Task: estimate the r²SCAN+rVV10 result for HfCl4 adsorbed on a full inhibitor layer of butyl(dimethylamino)dimethylsilane (bound by SiMe2(nBu)(NMe2) → SiC8H20N* + ½ H2; 2.0 per nm²), less one molecule per cell, on bare W(110) slab (surface cell area 1.48 nm²) (remark: it binds more strongly between the inhibitors).
Answer: shortest Hf–H distance between the molecule and an inhibitor (Hf in the molecule, H in the inhibitor) 3.26 Å, Δz of the precursor's Hf from the undisturbed layer's top heavy atom, positive above it 0.8 Å and net Bader charge on the adsorbed molecule -0.05 e

Task: estimate the harmonic transition-state theory on RPBE//rev-vdW-DF2 result for the reaction Al(hfac)I* → Al(hfac)* + I* on Al-terminated θ-CuAl2(001) (hfac: hexafluoroacetylacetonate).
Answer: log10 of the rate constant of the forward reaction in s⁻¹ at 200 °C 6.3, log10 of the rate constant of the forward reaction in s⁻¹ at 300 °C 7.6, log10 of the rate constant of the forward reaction in s⁻¹ at 400 °C 8.4 and common logarithm of the rate constant of the back reaction in s⁻¹ per site, at 300 °C and unit coverages 12.4

Task: estimate the r²SCAN-D4 on a saddle from the learned potential OrbMol-v2 result for the gas-phase oxidative addition Ru(C6H6) + SiH4 → RuH(C6H6)(SiH3) (remark: not checked against measurements; DFT didn't confirm this saddle).
Answer: electronic energy of the singlet transition state relative to the separated reactants 31.7 kJ mol⁻¹

Task: estimate the ωB97X-D3(BJ) result for gaseous GeCl3(Me-amd)⁻ (doublet, anion of: trichloro(N,N'-dimethylacetamidinato)germane).
Answer: zero-point vibrational energy 3.676 eV

Task: estimate the HSE06 result for wurtzite Al0.67Sc0.33N with In on 2.08% of the cation sites (stress-free, one quasi-random Al31Sc16InN48 cell, single domain) (remark: not checked against measurements).
Answer: elastic modulus C11 311 GPa, elastic modulus C12 148 GPa, elastic modulus C13 133 GPa, elastic modulus C33 208 GPa and elastic modulus C44 103 GPa

Q: What does optB88-vdW//rev-vdW-DF2 give for Si2H6* on Si-terminated tetragonal MoSi2(112) precovered with 16.9 Si*/nm² (supercell area of 1.24 nm²) (remark: the same calculation in rev-vdW-DF2 missed its lab check on clean surfaces; the surface itself rearranges; the layer rearranges into a lower form than its reference; the layer has a lower arrangement that the search missed)?
A: The ΔE_ads (negative for stable adsorption) is -0.53 eV and the ΔE_ads relative to the clean surface (positive = weaker adsorption) is -0.06 eV.

Task: estimate the HSE06 on r²SCAN geometries result for an O atom (bonded to 1 Ga and 2 Zn; 2.80 Å from the defect) at an O vacancy (charge +2; the missing O was bonded to 1 Ga and 3 Zn; nearest metals Zn at 1.9 Å, Zn at 2.4 Å, Ga at 2.8 Å, Zn at 3.0 Å and Zn at 3.1 Å) in amorphous In-Ga-Zn-O (In:Ga:Zn = 1:3:6) (remark: such values missed their lab check; a learned potential made the glass).
Answer: C_Q (e²qQ/h) of ¹⁷O 4.53 MHz

Task: estimate the PBEsol on r²SCAN+rVV10 geometries result for an isolated slab with 8 metal-atom layers built from bulk ferroelectric Pca21 ZrO2 in the (110) orientation (c-axis polarization, NH-for-O substitution on both sides of the slab (1 per side, cell area 37 Å²)) (remark: not checked against measurements).
Answer: surface energy per unit area (mean of both faces, relative to the crystal and free NH3 and H2O at 0 K) 2.0 J/m2, formation energy relative to bulk monoclinic P21/c and gas-phase NH3 and H2O at 0 K 631.0 meV per cation, E(parent bulk) − E(monoclinic P21/c bulk) 52.3 meV per cation and surface functionalization energy per O replaced by NH (from the bare film, reactant NH3, byproduct H2O, negative if downhill) 1.089 eV

Q: What does transition-state theory on ωB97M(2)//PBE0-D3(BJ) give for the gas-phase reaction VCp2 + NH3 → VCp(NH2) + CpH (remark: not checked against measurements; the saddle lies below the separated products; the barrier from the reactants' complex may be much higher)?
A: The log10 k_eff (s⁻¹) per molecule at 100 Pa co-reactant pressure and 200 °C is -15.1, the log10 k_eff (s⁻¹) per molecule at 100 Pa co-reactant pressure and 300 °C is -11.8 and the log10 k_eff (s⁻¹) per molecule at 100 Pa co-reactant pressure and 400 °C is -9.4.

Q: What does RPBE give for InP (F-43m) (under a constant hydrostatic pressure of 8 GPa, in tension along [111], other stresses relaxed, stress and strain counted from the hydrostatic state)?
A: The true stress at 15% elongation is 15.8 GPa, the true stress at 17.5% elongation is 17.5 GPa, the true stress at 20% elongation is 18.6 GPa, the true stress at 22.5% elongation is 19.0 GPa, the true stress at 25% elongation is 19.0 GPa and the true stress at 27.5% elongation is 18.6 GPa.

Q: What does PBE0-D3(BJ) give for the gas-phase reaction SiI3N(C(CH3)(NCH(CH3)2))(CH(CH3)2) → CH3CH(CH3)NC(CH3)NC(CH3)CH3 + SiHI3 (remark: the same calculation in ωB97M-V missed its lab check on main-group barriers)?
A: The ΔH‡_298 (single step) is 196.3 kJ mol⁻¹ and the entropy change on activation at 298 K and 1 bar, one step is -7 J/(mol K).

Q: What does r²SCAN on rescaled PBEsol geometries give for a free-standing 2.97 nm thick (0001) film of Co (P63/mmc) (15 atomic layers)?
A: The max. site magnetic moment is 1.88 μB, the minimum atomic magnetic moment m_min (negative when opposite to the largest moment) is 1.79 μB and the Σμ_i over all atoms in the 15-atom cell is 27.23 μB.

Task: estimate the transition-state theory on r²SCAN+rVV10 result for the reaction N-H* + MoO2Cl2 → N-MoO2Cl* + HCl at a full inhibitor layer of pinacolborane (bound by HBpin + H* → BC6H12O2* + H2; 1.7 per nm²), less one molecule per cell, on a-Si3N4 with 4.3 NH2/nm² and 4.3 NH/nm² (1.16 nm² supercell, gas pressure 10 Pa) (remark: not checked against measurements; its edge-sharing tetrahedra may be unusually reactive; one patch of a glass that a learned potential made; the slab has a lower form; with estimated vibrations).
Answer: Arrhenius activation energy at 400 °C, relative to the adsorbed state 1.31 eV, log10 of the first-order pre-exponential factor for reaction of the adsorbed species in s⁻¹ at 400 °C 13.2, log10 of the rate constant from the adsorbed state in s⁻¹ at 400 °C 3.4, log10 of the reverse rate constant in s⁻¹ at 400 °C 10.3, Arrhenius activation energy for product desorption into the gas phase at 400 °C 0.49 eV and log10 A (s⁻¹) for desorption of the gaseous product at 400 °C 15.3

Task: estimate the rev-vdW-DF2//r²SCAN+rVV10 result for the reaction S-H* + HfCl4 → S-HfCl3* + HCl (first ligand exchange) on Ge(100)-(2×1), with one SH and one H on each dimer, and every SH on the same side of the row (1.28 nm² cell) (remark: r2SCAN+rVV10 missed its lab check on barriers; no saddle was found).
Answer: ΔE‡ (from the adsorbed state) 0.94 eV and overall kinetic barrier for reaction and desorption (largest cumulative climb between any state and a later one) 0.94 eV

Q: What does ωB97M-V//ωB97X-D3(BJ) give for the formation of WH(SiH3O)Cl4 from WOCl4 and SiH4 via gas-phase addition (remark: not checked against measurements)?
A: The ΔH_rxn at 298 K is 5.2 kJ mol⁻¹, the Gibbs free energy of reaction at 100 °C and 1 bar is 53.0 kJ mol⁻¹, the Gibbs free energy of reaction at 200 °C and 1 bar is 66.4 kJ mol⁻¹, the Gibbs free energy of reaction at 300 °C and 1 bar is 79.7 kJ mol⁻¹ and the Gibbs free energy of reaction at 400 °C and 1 bar is 93.0 kJ mol⁻¹.

Q: What does rev-vdW-DF2 give for substitutional Zn on the In site in freestanding InSe monolayer (remark: a lower bound, as the guest's own compounds aren't counted; not checked against measurements)?
A: The uncharged-defect formation energy (In-rich, μ_Zn from bulk hcp Zn) is 0.72 eV and the uncharged-defect formation energy (Se-rich, μ_Zn from bulk hcp Zn) is -0.17 eV.